Calculated properties

At the CCSD(T)//ωB97X-D3(BJ) level, the gas-phase dissociation nPrCHO → nPr + HCO (parent molecule: butanal) (remark: not checked against measurements) shows a bond dissociation energy (BDE) at 0 K of 3.53 eV.

According to r2SCAN+rVV10, a vacuum-separated Hf0.5Zr0.5O2 (001) slab containing 6 cation planes and constructed from the tetragonal structure (space group P42/nmc) (layered order with alternate Hf and Zr planes, 3.6 × 3.6 × 5.2 Å reference cell for indices, 2×1 in-plane repeat, no surface passivation) (remark: the same calculation in HSE06 missed its lab check; it may have no barrier to the lower form; only metastable; the k-mesh can miss a band edge) has an IP (bulk VBM, average of both sides) of 8.22 eV.